Simulation summary

formula; functional; remark; thermochemical threshold energy at 0 K [eV]
the gas-phase ion-pair formation e⁻ + GeH(NH2) → GeH⁺ + NH2⁻ + e⁻; CCSD(T)//ωB97X-D3(BJ); not checked against measurements; 10.82
O⁻ + RuBr4⁺ ion-pair channel of gas-phase RuOBr4 under electron impact; B2GP-PLYP-D3(BJ)//ωB97X-D3(BJ); not checked against measurements; 11.19
the gas-phase ion-pair formation e⁻ + AlCl2(NHtBu) → AlCl2⁻ + NHtBu⁺ (rearranged) + e⁻; B2GP-PLYP-D3(BJ)//ωB97X-D3(BJ); not checked against measurements; 6.97
gas-phase dissociative electron attachment e⁻ + RuCpCl → RuCl + Cp⁻; B2GP-PLYP-D3(BJ)//ωB97X-D3(BJ); not checked against measurements; 2.93
the gas-phase ion-pair formation e⁻ + WF4Cl2 → WF3Cl2⁺ + F⁻ + e⁻; r2SCAN-D4//ωB97X-D3(BJ); not checked against measurements; 9.92
gas-phase dissociative ionization e⁻ + HfCl3(OMe) → HfCl2(OMe) + Cl⁺ + 2 e⁻; ωB97M-V//ωB97X-D3(BJ); not checked against measurements; 18.29
gas-phase dissociative ionization e⁻ + SiH2(NMe2)2 → SiH(NMe2)2 + H⁺ + 2 e⁻; r2SCAN-D4//ωB97X-D3(BJ); not checked against measurements; 17.30
gas-phase dissociative ionization e⁻ + TeH(tBu) → TeH + tBu⁺ + 2 e⁻; B2GP-PLYP-D3(BJ)//ωB97X-D3(BJ); not checked against measurements; 8.70
gas-phase ion-pair formation e⁻ + Hf(CH2Ph)Cl3 → HfCl3⁻ + CH2Ph⁺ + e⁻; ωB97M-V//ωB97X-D3(BJ); not checked against measurements; 8.88
gas-phase electron-impact dissociative ionization e + WS3 → WS2⁺ + S + 2e; ωB97M-V//ωB97X-D3(BJ); not checked against measurements; 12.71
the gas-phase dissociative ionization e⁻ + TiH2Cl → TiH2⁺ (rearranged) + Cl + 2 e⁻; CCSD(T)//ωB97X-D3(BJ); not checked against measurements; 11.95
gas-phase electron-impact dissociative ionization TiOCl + e⁻ → Cl⁺ + TiO + 2e⁻; r2SCAN-D4//ωB97X-D3(BJ); not checked against measurements; 17.58